crystal	symmetry	system	theory	remark	result
gaseous Fe(OAc)3	-	name: tris(acetato)iron	binary-encounter-Bethe (BEB) theory on Hartree-Fock orbitals with an ωB97M-V threshold	not checked against measurements	electron-impact ionisation rate coefficient for Maxwellian electrons at kT = 2 eV 1.6e-16 m³/s; electron-impact ionisation rate coefficient for Maxwellian electrons at kT = 3 eV 1.9e-15 m³/s; electron-impact ionisation rate coefficient for Maxwellian electrons at kT = 5 eV 1.7e-14 m³/s; electron-impact ionisation rate coefficient for Maxwellian electrons at kT = 10 eV 1.1e-13 m³/s
the gas-phase dissociative electron attachment e⁻ + MgCp2(OH2) → MgCp(OH2)⁻ (as loosely held pieces) + Cp	-	-	B2GP-PLYP-D3(BJ)//ωB97X-D3(BJ)	not checked against measurements	thermochemical reaction threshold ΔE(0 K) 2.49 eV
Ge(100)-(2×1), with one SH and one H on each dimer, and every SH on the same side of the row	-	band of the antisymmetric C-H stretch of CH3 bonded to N (the lower in wavenumber of 2 such; 9 modes per cell) at the reacting site after the step S-H* + Hf(NMe2)4 → S-Hf(NMe2)3* + HNMe2, 1.3 nm² cell	PBEsol	the product may have lower forms	ω_harm (intensity-weighted mean) 2922 cm^-1
product complex of the gas-phase protolysis Ir(MeCp)(chd) + HBr → Ir(chd)Br + MeCpH	-	singlet; MeCpH: 1-methylcyclopentadiene, chd: 1,3-cyclohexadiene	PW6B95-D3(BJ)//ωB97X-D3(BJ)	not checked against measurements	enthalpy relative to the separated reactants at 298 K -40.5 kJ/mol
gaseous TaCl3(Me-amd)	-	name: trichloro(N,N'-dimethylacetamidinato)tantalum	ωB97M-V//ωB97X-D3(BJ)	not checked against measurements; a ground state's spin is unsure; spin-contaminated	adiabatic electron affinity 1.12 eV
α-cristobalite SiO2(101) surface with a single-silanol density of 4.9 nm⁻²	-	reaction Ni(CO)4 → Ni(CO)3* + CO (neutral ligand's displacement), surface cell area 1.63 nm²	transition-state theory on ωB97M-V//r²SCAN+rVV10	not checked against measurements	log k (base 10, s⁻¹) referenced to the adsorbed state, T = 300 °C 5.6; log k (base 10, s⁻¹) referenced to the adsorbed state, T = 400 °C 6.8
aqueous reaction Sc(OH)2(H2O)-OSi(OH)3 + F⁻ (Sc–O cleavage, Sc silicate cluster model)	-	extra explicit waters: 3, etchant: 1 M, path: new group binds to the metal first	r²SCAN-D4/SMD//B3LYP-D4	this method missed its lab check; includes the metal's uptake of water; the metal may hold too few waters; forms with a further bridge, which can be much lower, were left out	free energy of the product complex with respect to the isolated reactants at 25 °C -55.0 kJ/mol
hydroxylated monoclinic ZrO2(-111), with 4.5 bridging OH per nm²	-	N atom (in C11H24HfN3; bonded to 2 C and Hf; N-C 1.44 to 1.45 Å, N-Hf 2.04 Å) of reacted HfCp(NMe2)3 (turned into C11H24HfN3 (with H from the slab, on O)), coverage 0.75 per nm²	r²SCAN ΔSCF on r²SCAN+rVV10 geometries	not checked against measurements; other products may be lower	core-level N 1s binding-energy shift relative to N bonded to 2 C and Hf in gaseous HfCp(NMe2)3, a mean over 3 such atoms -0.44 eV; initial-state part of the N 1s shift relative to N bonded to 2 C and Hf in gaseous HfCp(NMe2)3, a mean over 3 such atoms 0.46 eV; screening contribution to the N 1s binding-energy shift relative to N bonded to 2 C and Hf in cyclopentadienyltris(dimethylamido)hafnium vapour, averaged over 3 such atoms -0.90 eV
reaction Al(CH3CH(CH2)CH3)2I* → Al(CH3CH(CH2)CH3)2* + I* on Al-terminated D023-ZrAl3(110)	-	-	r²SCAN+rVV10//rev-vdW-DF2	the same calculation in rev-vdW-DF2 missed its lab check	barrier height from the adsorbed reactant to the transition state 0.62 eV; transition-state energy relative to the gas-phase reactant -1.14 eV
rutile stannic oxide	P4_2/mnm	gallium replacing tin, charge state +1, free-carrier scattering neglected, defect concentration 1 × 10²⁰ cm⁻³	PBEsol (partly with r²SCAN force constants) + T-matrix and Boltzmann transport	the same calculation in r2SCAN missed its lab check on dopants that give free carriers; the defect's scattering is probably a little low	mean defect-induced phonon scattering rate at 1.5 THz 3.1 ns⁻¹; mean defect-induced phonon scattering rate at 2 THz 13 ns⁻¹; mean defect-induced phonon scattering rate at 3 THz 67 ns⁻¹; mean defect-induced phonon scattering rate at 4 THz 73 ns⁻¹; mean defect-induced phonon scattering rate at 6 THz 90 ns⁻¹; mean defect-induced phonon scattering rate at 8 THz 100 ns⁻¹
m-hafnia	-	carbon–magnesium defect pair (C_O–Mg_Hf), charge -2, on the O site with 3 Hf at 2.04 to 2.14 Å, atom: Mg with 6 O at 2.02 to 2.30 Å, part of the defect	r²SCAN ΔSCF	such values missed their lab check, which had only other elements; the frozen core may make Mg's shifts 10 to 20% too large	Mg 2p BE shift referenced to the magnesium-on-hafnium defect with charge -2 0.18 eV; initial-state component of the Mg 2p XPS chemical shift, referenced to magnesium substituting for hafnium in the -2 charge state 0.22 eV; Mg 2p XPS shift due to final-state effects (referenced to magnesium substituting for hafnium in the -2 charge state) -0.04 eV
wurtzite GaN	P63mc	interstitial Au, charge +2, spin 1/2, about Cs symmetry, nucleus: N with 4 Ga at 1.92 to 1.95 Å, 2.91 Å from the atom with the most spin, mean of 2 alike	HSE06	-	¹⁴N isotropic hyperfine coupling constant 3.82 MHz; ¹⁴N dipolar HFCC A_dip (A∥ = A_iso + 2A_dip) 1.79 MHz; Voronoi spin population of the atom 0.031 electrons; local s-channel spin population (PAW-sphere projection) 0.002 electrons; p-orbital spin population in the atom's PAW sphere 0.022 electrons
reaction Ru(dmbd)(CO)3* → Ru(dmbd)(CO)2* + CO* on Al-terminated RuAl(100) precovered with 16.1 H per nm²	-	1.61 nm² cell, dmbd: 2,3-dimethylbutadiene	harmonic transition-state theory on r²SCAN+rVV10//rev-vdW-DF2	the same calculation in rev-vdW-DF2 missed its lab check on clean surfaces' barriers; the barrier may be too high, as the path starts above the reactants' lowest state; the saddle has no imaginary mode on a rigid slab; may be too fast, as any rise to the separated fragments isn't counted	log₁₀ of the forward rate constant kf (s⁻¹) at 200 °C 2.9; log₁₀ of the forward rate constant kf (s⁻¹) at 300 °C 4.6; log₁₀ of the forward rate constant kf (s⁻¹) at 400 °C 5.8; log10 of the reactive sticking probability at 300 °C, assuming no blocking by the layer 0.0
transition state for hydrolytic cleavage of the W-O bond of the WO2(OH)-OWO2OH cluster of WO3 under acid attack by H3O⁺ in water	-	1 further explicit water, etchant at 1 mol/L, hydrolysis; at this point: W-O breaks	ωB97M-V/SMD//B3LYP-D4	-	Wiberg bond order (WBO) of the tungsten–oxygen bond to the leaving group 0.10; q_IAO(central W) 2.14 e; q_IAO(leaving O) -0.67 e
hydroxylated α-Al2O3(0001) (15.3 bridging OH/nm²)	-	band of the bend of OH bonded to two Al (mixed with the Al-O stretch of O bonded to two Al and Zn; the 3rd highest in wavenumber of 4 such; 4 modes per cell) at the reacting site after the step O-SiMe3* + ZnEt2 → O-ZnEt* + SiMe3Et (earlier: SiMe3(NMe2) binds at O-H and loses NMe2 as HNMe2), 1.4 nm² supercell	PBEsol	not checked against measurements; another conformer than in r2SCAN+rVV10; the product may have lower forms; less sure, as it couples to atoms that were held	surface-normal component of the infrared intensity per cell 54 km/mol
amorphous InGaZnO4 (cooled at 3 K/ps)	-	O atom (bonded to 1 In and 2 Ga; 2.62 Å from the defect) at an O vacancy with one H 2.9 Å away (charge -1; as H on metal; the missing O was bonded to 3 In; the metals nearest to the vacant site are In at 1.9 Å, In at 1.9 Å, In at 2.0 Å, Zn at 2.9 Å and Ga at 3.5 Å)	HSE06 on r²SCAN geometries	such values missed their lab check; a learned potential made the glass; metals trap two of the electrons, and in HSE06 such forms are almost never as stable as charge +1; includes a lasting rearrangement of the glass	oxygen-17 quadrupolar coupling C_Q 5.54 MHz
N substituting for O near the a-Al2O3/a-InGaZnO4 interface	-	mixed In/Zn coordination (2 In, 2 Zn), 1.8 Å inside a-InGaZnO4 from interface 2	TASK	one site in one model; shallow levels aren't counted; includes a wider rearrangement of the stack; a more oxidized form may be more stable	stable charge state at the VBM of amorphous InGaZnO4 5 e; q(EF = E_CBM), a-InGaZnO4 -1 e
3C-silicon carbide	-	boron–vacancy defect pair (B_Si–V_Si), lowest-energy configuration for each charge state	DD-r²SCAN	the spin is unsure; not checked against measurements	lowest of the three principal elastic dipole components, charge -1, Fermi level pinned to the VBM (positive = lattice dilation) -5.5 eV; intermediate principal double-force moment of the defect (elastic dipole, positive = expansive), charge -1, Fermi level at the top of the valence band -3.0 eV; largest principal value of the elastic dipole tensor in charge state -1 with the Fermi level at the VBM (positive for lattice expansion) -2.8 eV
indium(III) nitride	-	silicon replacing indium, in the q = +1 charge state	PBEsol	the host's gap nearly or wholly closes in this functional	isotropic on-site force constant of Si 23.2 eV/Å²
bare (111)-oriented Al	-	band of the rock of CH3 bonded to Si (the 3rd highest in wavenumber of 3 such; one mode per cell) at the reacting site after the step SiMe3(NMe2) → SiMe3* + NMe2*, 1.1 nm² supercell	rev-vdW-DF2	such values missed their lab check in r2SCAN+rVV10; the product may have lower forms	harm. freq. 657 cm^-1
the reaction Mo((CH3)3CN)2Cl* + Al(CH3)3Cl* → Mo((CH3)3CN)2(CH3)Cl* + Al(CH3)2Cl* on Mo(110)	-	-	optB88-vdW//rev-vdW-DF2	the same calculation in rev-vdW-DF2 missed its lab check; a pose with a barely broken bond is lower; the path may rise further; a lower minimum lies just before the saddle; only an estimate, as no saddle converged; further bonds break past the saddle	energy barrier measured from the isolated adsorbed reactants 0.42 eV
amorphous In-Zn-O with In:Zn = 1:2	-	O atom (neighbours In at 2.04 Å (which has 5 O), Zn at 2.07 Å (5 O), In at 2.09 Å (6 O)), pristine structure from quench run 1, 1 eV line broadening, absolute energy scale set by the measured peak of ZnO	r²SCAN with half a core hole	not checked against measurements; a learned potential made the glass	X-ray absorption cross-section σ at O K-edge peak 1 of 4 0.86 Mb; cross section at the 2nd of 4 maxima in the O K-edge NEXAFS 0.82 Mb; oxygen K-edge X-ray absorption cross section at peak 3 of 4 0.83 Mb; cross section at the 4th of 4 maxima in the O K-edge XANES 0.75 Mb
zirconium(IV) sulfide	P-3m1	1T, (0001)[2-1-10] shear, other stresses relaxed	r²SCAN+rVV10	the indices depend on the axes' setting, which may be turned 180° about c from the usual one	gap between the layers (at 0% shear strain) 2.973 Å; gap between the layers (at 1.4% shear strain) 2.975 Å; gap between the layers (at 3.5% shear strain) 2.989 Å; gap between the layers (at 5.2% shear strain) 3.004 Å; gap between the layers (at 6.1% shear strain) 3.014 Å; gap between the layers (at 7% shear strain) 3.025 Å
H interstitial in amorphous In-Ga-Sn-O (In:Ga:Sn = 4:1:1)	-	155-atom supercell, sample 6	r²SCAN	a learned potential made the glass; not checked against measurements; the RPA puts such levels lower in energy	depth of the (+1/-1) level below the conduction band edge with each charge state at its most stable site and only the hydride counted at -1 -1.48 eV